Simulation summary

Formula, Symmetry, System, Functional, Remark, Result, observed
H-phase Ti₂CS, -, -, r2SCAN, doubtful, density of states within about 0.2 eV of the Fermi level 0.268 states/eV per atom, -
ZrTiSi₂, #31, "+3% [100] uniaxial strain, lateral dimensions fixed", LDA, -, density of states within about 0.2 eV of the Fermi level 0.312 states/eV per atom, -
rhombohedral Bi, #166, sheared by +4.5% between the [11̄00] and [0001] axes, LDA, "doubtful: the k-mesh, or the interpolation on it, may be too coarse", density of states within about 0.2 eV of the Fermi level 0.069 states/eV per atom, -
MoReS₂Se₂, #187, -0.5% (0001) biaxial strain, PBE+D3(BJ), -, "density of states within about 0.2 eV of the Fermi level 0.363 states/eV per atom; energy relative to the unstrained cell 0.512 meV/atom; mean in-plane stress, positive in tension -0.912 GPa", -
Heusler MnCo₂Si, #225, -, LAK, -, density of states within about 0.2 eV of the Fermi level 0.259 states/eV per atom; mean Fermi velocity 6.258 10⁵ m/s; spin polarisation near the Fermi level 93.33 %; largest spin moment on one atom 3.191 μB, "ordered moment = 3.6 μB (L21, for Mn)"
NbMoIr₆, #187, -, WC, -, density of states within about 0.2 eV of the Fermi level 0.484 states/eV per atom, -
CrMoN2, P63/mmc, -, PBE, -, density of states within about 0.2 eV of the Fermi level 0.635 states/eV per atom, -
InCuSn₂, #187, -, TPSS, -, density of states within about 0.2 eV of the Fermi level 0.470 states/eV per atom, -
Zn₂FeSi, #225, -, r2SCAN, not the ground state, density of states within about 0.2 eV of the Fermi level 0.574 states/eV per atom; mean Fermi velocity 4.659 10⁵ m/s; spin polarisation near the Fermi level -22.60 %; largest spin moment on one atom 2.180 μB, -
RuPtInSb, #8, -, r2SCAN, -, density of states within about 0.2 eV of the Fermi level 0.413 states/eV per atom, -
V₂OTeI₂, #25, -, LDA+U, -, density of states within about 0.2 eV of the Fermi level 0.848 states/eV per atom, -
SnSeTe, #156, constrained to the PtSeTe lattice, PBE+D3(BJ), -, density of states within about 0.2 eV of the Fermi level 0.375 states/eV per atom; mean Fermi velocity 9.744 10⁵ m/s, -
Ru3Co, P-6m2, -, PBE, -, density of states within about 0.2 eV of the Fermi level 0.887 states/eV per atom; mean Fermi velocity 4.750 10⁵ m/s; spin polarisation near the Fermi level -12.68 %; largest spin moment on one atom 1.219 μB, -
TiTaC₂, #166, -, LAK, -, density of states within about 0.2 eV of the Fermi level 0.271 states/eV per atom; mean Fermi velocity 7.495 10⁵ m/s, -
GaNi₂Cu, #225, constrained to the TiNi₂Cu lattice, LDA, -, density of states within about 0.2 eV of the Fermi level 0.600 states/eV per atom; mean Fermi velocity 4.785 10⁵ m/s; largest spin moment on one atom 0.000 μB, -
RbCuScN₂, #115, +3% [100] uniaxial strain, r2SCAN, -, density of states within about 0.2 eV of the Fermi level 0.218 states/eV per atom; spin polarisation near the Fermi level 25.00 %; largest spin moment on one atom 0.328 μB, -
Si₂GeC, #8, -, PBE, -, density of states within about 0.2 eV of the Fermi level 0.134 states/eV per atom, -
WC-type NbN, -, external pressure of 6 GPa, PBEsol, -, density of states within about 0.2 eV of the Fermi level 0.118 states/eV per atom, -
In₃Al₅, #10, -, LAK, "doubtful: the cells may differ in a second way, such as a distortion that only some of them made, so their differences needn't come from the stated change", density of states within about 0.2 eV of the Fermi level 0.351 states/eV per atom, -
CoNi₂Si₆, #71, +3% (001) biaxial strain, LDA, -, "density of states within about 0.2 eV of the Fermi level 0.166 states/eV per atom; energy relative to the unstrained cell 22.62 meV/atom; mean in-plane stress, positive in tension 9.008 GPa", -
ReMoO₆, -, isolated sheet, r2SCAN, -, density of states within about 0.2 eV of the Fermi level 0.171 states/eV per atom, -
ZrVGe4, F222, -, PBEsol, "doubtful: the k-mesh, or the interpolation on it, may be too coarse", density of states within about 0.2 eV of the Fermi level 0.402 states/eV per atom, -
LaMn2Si2, I4/mmm, +1.5% uniaxial strain along [110], PBE, doubtful: the differences between the cells may be largely numerical noise or rounding, density of states within about 0.2 eV of the Fermi level 0.612 states/eV per atom, -
Fe2Co, Fmmm, -, r2SCAN, -, density of states within about 0.2 eV of the Fermi level 0.429 states/eV per atom; mean Fermi velocity 5.336 10⁵ m/s; spin polarisation near the Fermi level -40.82 %; largest spin moment on one atom 2.680 μB, -
HAsTe₃, #148, external pressure of 2 GPa, PBE+D4, -, density of states within about 0.2 eV of the Fermi level 0.444 states/eV per atom, -
AgCu₂Sn, #38, -0.75% (100) biaxial strain, PW91, -, density of states within about 0.2 eV of the Fermi level 0.258 states/eV per atom, -
SnGe₃, #160, +0.5% (0001) biaxial strain, vdW-DF-C09, -, density of states within about 0.2 eV of the Fermi level 0.058 states/eV per atom, -
Ni6GaSi, P4/mmm, +2% uniaxial strain along [110], WC, -, density of states within about 0.2 eV of the Fermi level 0.920 states/eV per atom, -
FeRhNi2, P3m1, -, PW91, -, density of states within about 0.2 eV of the Fermi level 1.545 states/eV per atom; mean Fermi velocity 2.088 10⁵ m/s; spin polarisation near the Fermi level -35.70 %; largest spin moment on one atom 2.705 μB, -
NiAs-type AuSn, -, -, PBE, -, density of states within about 0.2 eV of the Fermi level 0.333 states/eV per atom; mean Fermi velocity 11.33 10⁵ m/s, -
NaAuCl2, P4/mmm, -, revPBE, doubtful, density of states within about 0.2 eV of the Fermi level 0.110 states/eV per atom, -
Nb₂C, #164, +1.6% (0001) biaxial strain, PBE, -, "density of states within about 0.2 eV of the Fermi level 0.493 states/eV per atom; energy relative to the unstrained cell 10.18 meV/atom; mean in-plane stress, positive in tension 7.089 GPa", -